Within DD-r²SCAN, gold at the titanium position in antiferrodistortive STO (spin-polarized, total moment 1 μB at charge state -2 and 0 μB at charge state -3) (remark: one charge is never the lowest (negative U); depends on the cell's size; may include a distortion of the host itself; such values missed their lab check) is found to have a vertical optical transition energy for electron ionization at q = -3 of 2.79 eV and an Eem^vert (h⁺ capture, initial q = -3) of 0.96 eV.
Within HSE06, nitrogen at the oxygen position paired with an indium-site vacancy in bixbyite indium(III) oxide (on In bonded to 6 O at 2.19 Å on average, magnetization 1 μB per cell at charge +3 and 0 μB per cell at charge +2) (remark: it has rearranged away from the named sites; one charge is never the lowest (negative U); the same atoms are lower as another defect; the host also self-traps holes; such energies were too low in their lab check) is found to have a vertical photoionisation energy for hole release from charge state +3 of 1.35 eV.
Antimony at the hafnium position in ordered Hf0.5Zr0.5O2 in Pc, #7 (μ_tot(q = -2) = 1 μB, μ_tot(q = -3) = 0 μB, q = -2 in a metastable atomic configuration) was studied in HISS (remark: one charge is never the lowest (negative U); the same atoms are lower as another defect; such values missed their lab check), where its vertical optical transition energy for electron ionization at q = -3 equals 2.43 eV.
An oxygen divacancy in alpha-aluminum oxide (spin-polarized, total moment 0 μB at charge state 0 and 1 μB at charge state -1) was studied in r2SCAN (remark: such energies were too low in their lab check), where its vertical optical transition energy for electron ionization at q = -1 equals 2.09 eV and its Eem^vert (h⁺ capture, initial q = -1) equals 5.06 eV.
Within HISS, tungsten at the titanium position in rutile titania (spin-polarized, total moment 1 μB at charge state +1 and 2 μB at charge state 0) (remark: depends on the cell's size; such values missed their lab check) is found to have a vertical optical transition energy for electron ionization at q = 0 of 1.90 eV.
Interstitial F next to interstitial O in diamond cubic Si in Fd-3m (net spin 1 μB at charge 0 and 0 μB at charge -1, in a metastable form at charge -1) was studied in DD-r²SCAN (remark: one charge is never the lowest (negative U); one charge would lose its carrier to a band; such values missed their lab check), where its vertical optical transition energy for electron ionization at q = -1 equals 0.11 eV and its Eem^vert (h⁺ capture, initial q = -1) equals 1.04 eV.
Within r2SCAN, zirconium at the silicon position paired with interstitial lithium in low quartz (silicon dioxide) (spin-polarized, total moment 0 μB at charge state +1 and 1 μB at charge state 0) (remark: such energies were too low in their lab check) is found to have a vertical optical transition energy for electron ionization at q = 0 of 2.59 eV and an Eem^vert (h⁺ capture, initial q = 0) of 4.02 eV.
Within DD-r²SCAN, nitrogen at the arsenic position paired with interstitial hydrogen in gallium(III) arsenide (spin-polarized, total moment 0 μB at charge state +1 and 1 μB at charge state 0) (remark: such values missed their lab check) is found to have a vertical optical transition energy for electron ionization at q = 0 of 0.87 eV, an Eem^vert (h⁺ capture, initial q = 0) of 0.48 eV and a vertical photoionisation energy for hole release from charge state +1 of 1.30 eV.
Within r2SCAN, technetium at the aluminum position in aluminum nitride (spin-polarized, total moment 5 μB at charge state -1 and 4 μB at charge state -2) (remark: such energies were too low in their lab check) is found to have a vertical optical transition energy for electron ionization at q = -2 of 1.20 eV and an Eem^vert (h⁺ capture, initial q = -2) of 3.70 eV.